First-principles data

Calculations on MnMgB4 [No. 191] with r2SCAN meta-GGA yield a formation energy per atom of -0.2 eV atom⁻¹.
With r2SCANh, we obtain for Y2PrH6 [No. 71] a formation energy per atom of -0.8 eV atom⁻¹.
Calculations on WRh2O6 [No. 136] with r2SCANh yield a formation energy per atom of -1.6 eV atom⁻¹.
Calculations on WGaLaO6 [No. 59] with r2SCAN meta-GGA yield a formation energy per atom of -2.7 eV atom⁻¹.